According to DFT (r2SCAN), LaBi [Pm-3m] has a density of 8.709 g/cm³, a mean distance to the nearest neighbour of 3.506 Å, a lattice constant a of 4.048 Å and a mean distance from the Bi site to its 8 nearest neighbours of 3.506 Å.
According to DFT (r2SCAN), AlB2-type TaB2 [P6/mmm] has a density of 12.26 g/cm³, a mean distance to the nearest neighbour of 2.002 Å, a lattice constant a of 3.092 Å, a lattice constant c of 3.313 Å and a mean distance from the Ta site to its 12 nearest neighbours of 2.435 Å. Experiment gives it a density of 12.58 g/cm³ and a = 3.088, c = 3.226 Å (hexagonal).
According to DFT (r2SCAN), tetragonal Mn3W5 [P4/mmm] has a density of 15.42 g/cm³, a mean distance to the nearest neighbour of 2.657 Å, a lattice constant a of 3.109 Å, a lattice constant c of 12.07 Å and a mean distance from the W site to its first shell of neighbours of 2.825 Å.
At the DFT (r2SCAN) level, trigonal Zr5PbC3Ge3 [P3m1] shows a density of 6.109 g/cm³, a mean distance to the nearest neighbour of 2.362 Å, a lattice constant a of 3.509 Å, a lattice constant c of 23.37 Å and a mean distance from the Zr site to its first shell of neighbours of 2.150 Å.
At the DFT (r2SCAN) level, tetragonal WMgBa2O6 [P4/mmm] (P4/mmm ordering, 33% unlike pairs) shows a density of 7.035 g/cm³ and a mean distance to the nearest neighbour of 2.100 Å.
At the DFT-PBEsol level, monoclinic HgAu2SiSSe3 [Cm] shows a density of 7.838 g/cm³, a mean distance to the nearest neighbour of 2.333 Å, a lattice constant a of 8.582 Å, a lattice constant b of 8.071 Å, a lattice constant c of 6.884 Å and a β of the conventional cell of 127.6 °.
At the DFT (r2SCAN) level, tetragonal VLi3O4 [I-42m] shows a density of 2.684 g/cm³, a mean distance to the nearest neighbour of 1.811 Å, a lattice constant a of 4.415 Å, a lattice constant c of 8.618 Å and a mean distance from the Li site to its 4 nearest neighbours of 1.963 Å.
At the DFT (r2SCAN) level, tetragonal Al3PdSr [I4mm] shows a density of 4.369 g/cm³, a mean distance to the nearest neighbour of 2.690 Å, a lattice constant a of 4.358 Å, a lattice constant c of 11.00 Å and a mean distance from the Al site to its first shell of neighbours of 2.541 Å.
According to DFT (r2SCAN), orthorhombic Pd3Ni3V2 [Fmmm] has a density of 9.605 g/cm³, a mean distance to the nearest neighbour of 2.613 Å, a lattice constant a of 7.338 Å, a lattice constant b of 7.445 Å, a lattice constant c of 7.560 Å and a mean distance from the Ni site to its 12 nearest neighbours of 2.633 Å.
At the DFT (r2SCAN) level, monoclinic Al4Mg4Cr3 [Cm] shows a density of 3.139 g/cm³, a mean distance to the nearest neighbour of 2.802 Å, a lattice constant a of 8.815 Å, a lattice constant b of 4.206 Å, a lattice constant c of 10.80 Å and a β of the conventional cell of 107.5 °.
According to DFT-PBEsol, tetragonal In2Au4YCe [P4/mmm] has a density of 12.38 g/cm³, a mean distance to the nearest neighbour of 2.993 Å, a lattice constant a of 4.912 Å, a lattice constant c of 6.932 Å and a mean distance from the Au site to its 14 nearest neighbours of 3.205 Å.
At the DFT (r2SCAN) level, TaNbN2 [P-3m1] shows a density of 11.59 g/cm³, a mean distance to the nearest neighbour of 2.225 Å, a lattice constant a of 2.916 Å, a lattice constant c of 17.63 Å and a mean distance from the Nb site to its 6 nearest neighbours of 2.240 Å.